compound	space group	case	method	remark	energy relative to the Cmce phase [meV per atom]
rutile-type SiO₂	-	-	PBE	doubtful: it includes the strain energy of another functional's geometry	158.4
simple cubic Bi	-	-	PW91	doubtful: it includes the strain energy of another functional's geometry	-33.84
SnO	#64	started as Cmc21	vdW-DF-cx	doubtful: it includes the strain energy of another functional's geometry	-0.020